Simulation summary

We ran r2SCAN + spin-orbit coupling on mobile electrons in orthorhombic SrZnSb2 in Pnma, orthorhombic (remark: The undoped crystal's own electrons and holes change the coefficient by 10 μV/K or more up to 10²⁰ per cm³ at 300 K, up to 10²⁰ at 600 K and up to 10²⁰ at 900 K, and the second set's often at heavier doping and lower temperature too. Those values, of which some even have their sign reversed, hang on the overlap, and on giving electrons and holes the same relaxation time. r2SCAN can close a real gap) and found that its maximum PF/τ at 300 K is 30 ×10¹⁰ W/(m K² s), its maximum PF/τ at 600 K is 59 ×10¹⁰ W/(m K² s) and its maximum PF/τ at 900 K is 85 ×10¹⁰ W/(m K² s).
When hole transport in monoclinic C6H6AgBF4N4 in Pc, monoclinic is calculated with HSE06 + spin-orbit coupling, the maximum PF/τ at 600 K is 12 ×10¹⁰ W/(m K² s) and the maximum PF/τ at 900 K is 15 ×10¹⁰ W/(m K² s).
We ran r2SCAN + spin-orbit coupling on mobile electrons in monoclinic Na6Ge2S7 in C2/c, monoclinic and found that its maximum PF/τ at 600 K is 5.0 ×10¹⁰ W/(m K² s) and its maximum PF/τ at 900 K is 6.3 ×10¹⁰ W/(m K² s).
We ran HSE06 + spin-orbit coupling on mobile electrons in 2H-AgAlO2 and found that its maximum PF/τ at 900 K is 22 ×10¹⁰ W/(m K² s).
When hole transport in orthorhombic Sr2InAlS5 in Cmc2_1, orthorhombic is calculated with r2SCAN + spin-orbit coupling, the maximum PF/τ at 900 K is 28 ×10¹⁰ W/(m K² s).
When hole transport in trigonal Ca4Bi2O9 in P-3c1, trigonal is calculated with r2SCAN + spin-orbit coupling, the maximum PF/τ at 300 K is 12 ×10¹⁰ W/(m K² s), the maximum PF/τ at 600 K is 14 ×10¹⁰ W/(m K² s) and the maximum PF/τ at 900 K is 13 ×10¹⁰ W/(m K² s).
When hole transport in tetragonal HfGeTe in P4/nmm, tetragonal is calculated with r2SCAN + spin-orbit coupling (remark: The undoped crystal's own electrons and holes change the coefficient by 10 μV/K or more up to 10²¹ per cm³ at 300 K, up to 10²¹ at 600 K and up to 10²¹ at 900 K, and the second set's often at heavier doping and lower temperature too. Those values, of which some even have their sign reversed, hang on the overlap, and on giving electrons and holes the same relaxation time. r2SCAN can close a real gap. HSE06 gives these bands no gap), the maximum PF/τ at 600 K is 0.042 ×10¹⁰ W/(m K² s).
We ran HSE06 + spin-orbit coupling on holes in BaMgSnSb2 in Cmc21 and found that its maximum PF/τ at 300 K is 0.14 ×10¹⁰ W/(m K² s).
We ran HSE06 + spin-orbit coupling on hole transport in triclinic Na3H5Se4O16 in P-1, triclinic (remark: The holes are so heavy that they may hop rather than move in bands, which the calculation assumes) and found that its maximum PF/τ at 900 K is 5.4 ×10¹⁰ W/(m K² s).
We ran HSE06 + spin-orbit coupling on hole transport in stannite-type Cu2ZnSnSe4 and found that its maximum power factor per unit relaxation time (PF/τ) for Seebeck magnitudes ≥ 100 μV/K at 300 K is 7.2 ×10¹⁰ W/(m K² s) and its maximum power factor per unit relaxation time (PF/τ) for Seebeck magnitudes ≥ 100 μV/K at 600 K is 35 ×10¹⁰ W/(m K² s).
When mobile electrons in orthorhombic TaNiTe5 in Cmcm, orthorhombic is calculated with r2SCAN + spin-orbit coupling (remark: The undoped crystal's own electrons and holes change the coefficient by 10 μV/K or more up to 10²⁰ per cm³ at 300 K, up to 10²⁰ at 600 K and up to 10²¹ at 900 K, and the second set's often at heavier doping and lower temperature too. Those values hang on the overlap, and on giving electrons and holes the same relaxation time. r2SCAN can close a real gap. HSE06 gives these bands no gap), the maximum PF/τ at 300 K is 0.061 ×10¹⁰ W/(m K² s).
We ran HSE06 + spin-orbit coupling on mobile electrons in monoclinic CaB2S3O13 in P2_1/m, monoclinic and found that its maximum PF/τ at 300 K is 4.1 ×10¹⁰ W/(m K² s) and its maximum PF/τ at 900 K is 17 ×10¹⁰ W/(m K² s).
When hole transport in triclinic K2H7P3O9 in P-1, triclinic is calculated with r2SCAN + spin-orbit coupling (remark: The holes are so heavy that they may hop rather than move in bands, which the calculation assumes), the maximum PF/τ at 900 K is 4.2 ×10¹⁰ W/(m K² s).
When mobile electrons in orthorhombic BaGa2Se2S2 in Cccm, orthorhombic is calculated with r2SCAN + spin-orbit coupling, the maximum PF/τ at 300 K is 3.3 ×10¹⁰ W/(m K² s).
We ran HSE06 + spin-orbit coupling on mobile electrons in orthorhombic LiSrBi in Pnma, orthorhombic and found that its maximum PF/τ at 300 K is 11 ×10¹⁰ W/(m K² s), its maximum PF/τ at 600 K is 32 ×10¹⁰ W/(m K² s) and its maximum PF/τ at 900 K is 54 ×10¹⁰ W/(m K² s).
When mobile electrons in trigonal Mo3Te2Se2S2 in P3m1, trigonal is calculated with HSE06 + spin-orbit coupling, the maximum PF/τ at 300 K is 0.73 ×10¹⁰ W/(m K² s), the maximum PF/τ at 600 K is 1.9 ×10¹⁰ W/(m K² s) and the maximum PF/τ at 900 K is 2.5 ×10¹⁰ W/(m K² s).
When mobile electrons in hexagonal Ca4Cu3Zn2P5 in P6_3/mmc, hexagonal is calculated with r2SCAN + spin-orbit coupling (remark: The undoped crystal's own electrons and holes change the coefficient by 10 μV/K or more up to 10¹⁹ per cm³ at 300 K, up to 10²⁰ at 600 K and up to 10²⁰ at 900 K, and the second set's often at heavier doping and lower temperature too. Those values, of which some even have their sign reversed, hang on the gap, and on giving electrons and holes the same relaxation time. r2SCAN usually makes a gap too narrow. HSE06 gives these bands a gap of 0.59 eV), the maximum PF/τ at 300 K is 11 ×10¹⁰ W/(m K² s), the maximum PF/τ at 600 K is 37 ×10¹⁰ W/(m K² s) and the maximum PF/τ at 900 K is 62 ×10¹⁰ W/(m K² s).
We ran HSE06 + spin-orbit coupling on mobile electrons in orthorhombic HgCd2O3 in Imm2, orthorhombic and found that its maximum PF/τ at 300 K is 0.99 ×10¹⁰ W/(m K² s).
When mobile electrons in trigonal La6MgGe2S14 in P3, trigonal is calculated with HSE06 + spin-orbit coupling, the maximum PF/τ at 900 K is 20 ×10¹⁰ W/(m K² s).
We ran HSE06 + spin-orbit coupling on electrons in Sr5Bi2OS in P4/mmm and found that its maximum power factor per unit relaxation time (PF/τ) for Seebeck magnitudes ≥ 100 μV/K at 300 K is 4.3 ×10¹⁰ W/(m K² s), its maximum power factor per unit relaxation time (PF/τ) for Seebeck magnitudes ≥ 100 μV/K at 600 K is 12 ×10¹⁰ W/(m K² s) and its maximum power factor per unit relaxation time (PF/τ) for Seebeck magnitudes ≥ 100 μV/K at 900 K is 33 ×10¹⁰ W/(m K² s).
When hole transport in monoclinic Ga2TiO5 in P2_1, monoclinic is calculated with HSE06 + spin-orbit coupling, the maximum PF/τ at 900 K is 17 ×10¹⁰ W/(m K² s).
When hole transport in rhombohedral Bi2Sn3Se6 in R-3m, rhombohedral is calculated with HSE06 + spin-orbit coupling, the maximum PF/τ at 300 K is 21 ×10¹⁰ W/(m K² s), the maximum PF/τ at 600 K is 38 ×10¹⁰ W/(m K² s) and the maximum PF/τ at 900 K is 47 ×10¹⁰ W/(m K² s).
When hole transport in trigonal Bi4As2S3 in P-3m1, trigonal is calculated with HSE06 + spin-orbit coupling, the maximum power factor per unit relaxation time (PF/τ) for Seebeck magnitudes ≥ 100 μV/K at 600 K is 24 ×10¹⁰ W/(m K² s).
We ran HSE06 + spin-orbit coupling on hole transport in orthorhombic CaMgSi in Pnma, orthorhombic and found that its maximum power factor per unit relaxation time (PF/τ) for Seebeck magnitudes ≥ 100 μV/K at 900 K is 37 ×10¹⁰ W/(m K² s).